Computed values

AgNi2Y6 (Immm)
functional: DFT-r2SCAN
nearest neighbours (Ni–Ni): 2.32 Å
nearest neighbours (Y–Ni): 2.74 Å
nearest neighbours (Y–Ag): 3.00 Å

KTbC2O6 (C2/c)
functional: DFT-r2SCAN
nearest neighbours (C–O): 1.27 Å
nearest neighbours (Tb–O): 2.29 Å
nearest neighbours (K–O): 2.79 Å

RhInLa2O6 (P21/c)
functional: DFT-r2SCAN
nearest neighbours (Rh–O): 2.06 Å
nearest neighbours (In–O): 2.14 Å
nearest neighbours (La–O): 2.39 Å

InKFr2Cl6 (Fm-3m)
functional: r2SCAN+rVV10
nearest neighbours (In–Cl): 2.51 Å
nearest neighbours (K–Cl): 2.94 Å
nearest neighbours (Fr–Cl): 3.86 Å

Zn2TiY (P4/mmm)
functional: DFT-r2SCAN
nearest neighbours (Ti–Zn): 2.75 Å
nearest neighbours (Y–Zn): 3.07 Å

Bi2PtPd2 (R-3m)
functional: DFT-r2SCAN
nearest neighbours (Pd–Bi): 2.75 Å
nearest neighbours (Pd–Pd): 2.75 Å
nearest neighbours (Pd–Pt): 2.84 Å

Li13P4N10Cl3 (Fm-3m)
functional: DFT-r2SCAN
nearest neighbours (P–N): 1.57 Å
nearest neighbours (Li–N): 2.06 Å
nearest neighbours (Li–Cl): 2.39 Å

ZrCeGe2O8 (I-4m2)
functional: DFT-r2SCAN
nearest neighbours (Ge–O): 1.74 Å
nearest neighbours (Zr–O): 2.16 Å
nearest neighbours (Ce–O): 2.24 Å

Ti2HfCaO7 (P-1)
functional: DFT-r2SCAN
nearest neighbours (Ti–O): 1.81 Å
nearest neighbours (Hf–O): 2.02 Å
nearest neighbours (Ca–O): 2.38 Å

YLaGe2 (Amm2)
functional: DFT-r2SCAN
nearest neighbours (Ge–Ge): 2.70 Å
nearest neighbours (La–Ge): 3.06 Å
nearest neighbours (Y–Ge): 3.06 Å

TiLa2P2N6 (R-3m)
functional: DFT-r2SCAN
nearest neighbours (P–N): 1.61 Å
nearest neighbours (Ti–N): 2.04 Å
nearest neighbours (La–N): 2.79 Å

yellow-phase SnCsI3 (Pnma)
functional: r2SCAN+rVV10
nearest neighbours (Sn–I): 2.99 Å
nearest neighbours (Cs–I): 3.87 Å